crystal, case, functional, remark, result
"bare NiSi(010), in the setting Pnma, whose b is the shortest axis", "surface Si atom (bonded to 4 Ni and Si, and to I of the adsorbate; level with the adsorbate-free surface's top heavy atom; one of 2 alike) beside reacted SiI4 (split into I2Si (on Ni and Si) and 2 × I (on Ni and Si)), coverage 0.89 per nm²", PBEsol ΔSCF on r²SCAN+rVV10 geometries, "its lab check passed, but had no case like this; the thin slab distorts; the surface is metastable, as it has a lower form; other products may be lower", binding energy Eb of the silicon 2p3/2 level with respect to the Fermi energy after calibration to one experimental line 99.82 eV; ΔBE(Si 2p3/2) vs. the substrate peak 0.05 eV
"bare Si(100), with buckled dimers (p(2×2))", "surface Si atom (bonded to 3 Si, and to N of the adsorbate; 0.3 Å below the adsorbate-free surface's top heavy atom; one of 2 alike) beside reacted Ta(NMe2)5 (split into C6H18N3Ta (on Si) and 2 × C2H6N (on Si)), coverage 0.85 per nm²", r²SCAN ΔSCF on r²SCAN+rVV10 geometries, "its lab check passed, but had no case like this; other products may be lower", "Si 2p3/2 binding energy (referenced to the vacuum level of the adsorbate-free surface, calibrated to one measured line) 104.80 eV; ΔBE(Si 2p3/2) vs. the substrate peak 0.55 eV; initial-state Si 2p3/2 chemical shift referenced to the substrate signal 0.34 eV; final-state contribution to the Si 2p3/2 core-level shift relative to the substrate peak 0.21 eV"
"bare CoSi2(111), ending in a Si-Co-Si trilayer", "Si atom (in SiH3; bonded to 3 H, and to Co and Si of the surface) of reacted Si2H6 (split into SiH3 (on Co) and SiH3 (on Co and Si)), coverage 0.91 per nm²", RPBE ΔSCF on r²SCAN+rVV10 geometries, "its lab check passed, but had no case like this; other products may be lower", binding energy Eb of the silicon 2p3/2 level with respect to the Fermi energy after calibration to one experimental line 99.93 eV; ΔBE(Si 2p3/2) vs. the substrate peak 0.44 eV
α-cristobalite SiO2(101) with 4.9 single silanols per nm², surface Si atom (bonded to 4 O; 1.8 Å below the surface's top heavy atom; one of 4 alike), PBEsol ΔSCF on r²SCAN+rVV10 geometries, "its lab check passed, but had no case like this", "EB(Si 2p3/2) (E_vac = 0, calibrated to one experimental line) 108.40 eV; ΔBE(Si 2p3/2) vs. the substrate peak 0.00 eV"
bare C54-TiSi2(001), "surface Si atom (bonded to Si and 4 Ti, and to Hf of the adsorbate; level with the adsorbate-free surface's top heavy atom; one of 2 alike) beside intact adsorbed HfI4, coverage 0.64 per nm²", r²SCAN ΔSCF on r²SCAN+rVV10 geometries, "its lab check passed, but had no case like this; the thin slab distorts; the surface is metastable, as it has a lower form", binding energy Eb of the silicon 2p3/2 level with respect to the Fermi energy after calibration to one experimental line 98.93 eV; ΔBE(Si 2p3/2) vs. the substrate peak -0.04 eV; initial-state Si 2p3/2 chemical shift referenced to the substrate signal -0.03 eV; final-state contribution to the Si 2p3/2 core-level shift relative to the substrate peak -0.01 eV